We ran r²SCAN+rVV10 on wurtzite AlN doped with 41.7% Y on the cation sites (relaxed lattice parameters and positions (zero stress), one Al28Y20N48 SQS, no configurational averaging) and found that its unit-cell volume per cation site is 26.28 Å3, its ratio of the c to the a lattice parameter is 1.524 and its average internal structural parameter u is 0.3967. When polar orthorhombic HfO2 (space group Pca2_1) with 6.25% of the cations replaced by Al and 6.25% by Nb (fully relaxed, one Hf28Al2Nb2O64 SQS, lowest unconstrained polarization switching pathway found for 32 f.u.) is calculated with r²SCAN+rVV10, the saddle-point volume per cation site is 33.09 Å3 and the calculated E_gap (at the transition state) is 3.68 eV. We ran r²SCAN+rVV10 on Zn-Si co-doped h-BN-like AlN (8.33% Zn, 8.33% Si of cation sites), constrained to be planar (epitaxially strained to the (0001) plane of the wurtzite phase at +2% biaxial strain, single Al40Zn4Si4N48 SQS) and found that its unit-cell volume per cation site is 18.83 Å3, its ratio of the c to the a lattice parameter is 1.375 and its mean of the two in-plane normal stresses (positive in tension) is -19.3 GPa. When polar orthorhombic ZrO2 (space group Pca2_1) with 12.5% of the cations replaced by In and 12.5% by Ta (no applied stress, Zr24In4Ta4O64 quasirandom supercell (one configuration), homogeneous reversal via polar-spacer layer interchange) is calculated with r²SCAN+rVV10 (remark: another path to the same state is lower), the saddle-point volume per cation site is 35.73 Å3 and the calculated E_gap (at the transition state) is 4.48 eV. We ran r²SCAN+rVV10 on orthorhombic antipolar ZrO2 (space group No. 61, Pbca) containing aluminum on 6.25% of its cation sites and charge-balancing oxygen vacancies on 1.56% of its O sites (film constrained in plane to the (001) net of the polar phase, biaxially strained by +2%, own lowest-energy orientation, alloy modeled by one Zr30Al2O63 SQS) and found that its unit-cell volume per cation site is 34.04 Å3 and its mean of the two in-plane normal stresses (positive in tension) is 7.3 GPa. We ran r²SCAN+rVV10 on HfO2 in the polar orthorhombic Pca2_1 structure with Mo replacing 12.5% of the cations and 6.25% of the cation sites left empty for charge compensation (relaxed lattice parameters and positions (zero stress), one Hf26Mo4O64 SQS, no configurational averaging) and found that its unit-cell volume per cation site is 33.18 Å3 and its mean anion polar displacement (fluorite reference) is 0.239 Å. We ran r²SCAN+rVV10 on Y:HfO2 (polar Pca2_1, 12.5% cation substitution, adjacent cation planes ⊥ a filled in sequence, compensating vacancies on 3.12% of O sites) (Hf28Y4O62 simulation cell under stress-free conditions, homogeneous 180° switching with the roles of the ferroelectric and spacer layers reversed) and found that its saddle-point volume per cation site is 33.90 Å3 and its calculated E_gap (at the transition state) is 4.54 eV. We ran r²SCAN+rVV10 on magnesium- and zirconium-codoped wurtzite GaN, with 16.7% and 16.7% of cation sites occupied, respectively ((0001) film, -2% epitaxial strain, one Ga32Mg8Zr8N48 SQS supercell) and found that its unit-cell volume per cation site is 23.81 Å3, its ratio of the c to the a lattice parameter is 1.646, its average internal structural parameter u is 0.3763 and its mean of the two in-plane normal stresses (positive in tension) is -6.7 GPa.